First-principles data

ZrMoN (P31m) was studied in HSE06, where its computed band gap equals 0.0 eV.
Within LDA+SOC, CdPt₅P (No. 123) is found to have a computed band gap of 0.0 eV.
Within HSE06, AuInTe₂ (No. 121) is found to have a computed band gap of 1.8 eV.
MgGaAlSeS2Te (P1) (+1.6% biaxial strain in the (001) plane) was studied in HSE12, where its computed band gap equals 3.3 eV.